{"compound": "amorphous HfO₂ surface with a starting OH density of 6.7 nm⁻², of which 1.7 nm⁻² has been replaced by chlorine", "system": "1.20 nm² slab cell", "method": "r2SCAN+rVV10", "remark": "a rebuilt layer, which a real surface needn't reach; from a provisional projection; one patch of a glass that a learned potential made", "mean Cl-Hf ICOHP (added Cl bonded to 1 Hf) [eV]": -3.87, "mean Cl-Hf bond order ICOBI (added Cl bonded to 1 Hf)": 0.59}